Calculated properties

(La, V) co-doped monoclinic ZrO₂ (P21/c) with 3.12% La and 3.12% V on the cation sites (cell and ions relaxed to zero stress, single Zr₃₀LaVO₆₄ SQS cell) was studied in r2SCAN+rVV10 (remark: not checked against measurements), where its energy difference from the polar Pca2_1 phase, E − E(Pca2_1) equals -18.6 meV per formula unit.
Within HSE06 on r2SCAN+rVV10 geometries, Hf₀.₅Zr₀.₅O₂ in the tetragonal P42/nmc structure with Ho replacing 12.5% of the cations, charge-balanced by vacancies on 3.12% of the O sites (cell and ions relaxed to zero stress, single Hf₁₄Zr₁₄Ho₄O₆₂ SQS cell) (remark: the same calculation in r2SCAN+rVV10 missed its lab check) is found to have an energy difference from the polar Pca2_1 phase, E − E(Pca2_1) of -10.7 meV per formula unit.
Within DFT (LDA), monoclinic (P21/c) Hf0.5Zr0.5O2 with Sr on 3.12% of the cation sites, compensating vacancies on 1.56% of the O sites and uncompensated vacancies on 1.56% of the O sites (stress-free, one quasi-random Zr16Hf15SrO62 cell) (remark: not checked against measurements) is found to have an energy difference from the polar Pca2_1 phase, E − E(Pca2_1) of -25.1 meV per formula unit.
Within HSE06 on r2SCAN+rVV10 geometries, cation–anion co-doped tetragonal ZrO₂ (P42/nmc) with Sc on 6.25% of cation sites and H on 3.12% of anion sites (cell and ions relaxed to zero stress, single Zr₃₀Sc₂O₆₂H₂ SQS cell) (remark: the same calculation in r2SCAN+rVV10 missed its lab check) is found to have an energy difference from the polar Pca2_1 phase, E − E(Pca2_1) of 28.6 meV per formula unit.
Within DFT (LDA), Ge+Ce co-substituted Hf₀.₅Zr₀.₅O₂ with the tetragonal P42/nmc structure (cation-site fractions: 6.25% Ge, 6.25% Ce) (cell and ions relaxed to zero stress, single Hf₁₄Zr₁₄Ge₂Ce₂O₆₄ SQS cell) (remark: the same calculation in r2SCAN+rVV10 missed its lab check) is found to have an energy difference from the polar Pca2_1 phase, E − E(Pca2_1) of -51.5 meV per formula unit.
Within HSE06 on r2SCAN+rVV10 geometries, La/Y co-doped o-HfO₂ (nonpolar Pbcn, 3.12 cation% La, 3.12 cation% Y, 1.56% of O sites vacant for charge compensation) (cell and ions relaxed to zero stress, single Hf₃₀LaYO₆₃ SQS cell) (remark: not checked against measurements) is found to have an energy difference from the polar Pca2_1 phase, E − E(Pca2_1) of 16.7 meV per formula unit.
(Ca, Nb):ZrO₂, antipolar orthorhombic Pbca, Ca/(all cations) = 3.12%, Nb/(all cations) = 6.25% (cell and ions relaxed to zero stress, single Zr₂₉Nb₂CaO₆₄ SQS cell) was studied in DFT-PBEsol (remark: not checked against measurements), where its energy difference from the polar Pca2_1 phase, E − E(Pca2_1) equals -11.5 meV per formula unit.
Within DFT-PBEsol, antipolar orthorhombic (Pbca) Hf0.5Zr0.5O2 with Se on 6.25% of the anion sites (cell and ions relaxed to zero stress, single Hf₁₆Zr₁₆O₆₀Se₄ SQS cell) (remark: not checked against measurements; the antipolar phase is strongly distorted) is found to have an energy difference from the polar Pca2_1 phase, E − E(Pca2_1) of -21.2 meV per formula unit.